First-principles data

Task: estimate the r2SCAN meta-GGA result for CoLi2GeS4 (space group Pc) (at 300 K).
Answer: phonon thermal conductivity (κ_ph) 9.7 W/m-K, isotope-pure lattice thermal conductivity (LTC) 9.9 W/m-K, κ_ph with boundary scattering for 100 nm grains 4.9 W/m-K, lattice heat diffusivity 5.4 mm²/s, volumetric heat capacity at constant volume 1.82 MJ/(m³ K) and heat-capacity-weighted phonon–phonon linewidth in per cent of frequency 1.1

Task: estimate the r²SCAN+rVV10 result for BaSiP2 (space group C2/c) (at 300 K).
Answer: phonon thermal conductivity (κ_ph) 1.1 W/m-K, isotope-pure lattice thermal conductivity (LTC) 1.1 W/m-K, κ_ph with boundary scattering for 100 nm grains 0.91 W/m-K, lattice heat diffusivity 0.74 mm²/s, volumetric heat capacity at constant volume 1.47 MJ/(m³ K) and heat-capacity-weighted phonon–phonon linewidth in per cent of frequency 3.6

Q: What does r2SCAN meta-GGA give for Ca3K2Si3O10 (space group C2/c) (at 300 K)?
A: The phonon thermal conductivity (κ_ph) is 1.5 W/m-K, the isotope-pure lattice thermal conductivity (LTC) is 1.5 W/m-K, the κ_ph with boundary scattering for 100 nm grains is 1.4 W/m-K, the lattice heat diffusivity is 0.65 mm²/s, the volumetric heat capacity at constant volume is 2.28 MJ/(m³ K) and the heat-capacity-weighted phonon–phonon linewidth in per cent of frequency is 4.0.

Task: estimate the r2SCAN meta-GGA result for ordered Sn0.5Si0.5F3 (space group C2/c) (at 300 K).
Answer: a-axis phonon thermal conductivity κ_ph 1.2 W/m-K, κ_L along b 0.83 W/m-K and LTC along the c-axis 1.1 W/m-K

Q: What does r²SCAN+rVV10 give for CrSbS4 (space group C2/m) (at 600 K)?
A: The a-axis phonon thermal conductivity κ_ph is 1.5 W/m-K, the κ_L along b is 14 W/m-K and the LTC along the c-axis is 11 W/m-K.

Task: estimate the r2SCAN meta-GGA result for collinsite (Ca2Mg(PO4)2·2H2O) (at 600 K).
Answer: a-axis phonon thermal conductivity κ_ph 2.4 W/m-K, κ_L along b 2.5 W/m-K and LTC along the c-axis 2.0 W/m-K

Q: What does r²SCAN+U give for VHf2Ba3O9 (space group C2/m) (at 300 K)?
A: The phonon thermal conductivity (κ_ph) is 5.4 W/m-K, the isotope-pure lattice thermal conductivity (LTC) is 5.4 W/m-K, the κ_ph with boundary scattering for 100 nm grains is 4.0 W/m-K, the lattice heat diffusivity is 2.2 mm²/s, the volumetric heat capacity at constant volume is 2.48 MJ/(m³ K) and the heat-capacity-weighted phonon–phonon linewidth in per cent of frequency is 2.1.

Q: What does r2SCAN meta-GGA give for BeHgS2 (space group I-42d) (at 600 K)?
A: The a-axis phonon thermal conductivity κ_ph is 1.1 W/m-K, the κ_L along b is 1.1 W/m-K and the LTC along the c-axis is 1.0 W/m-K.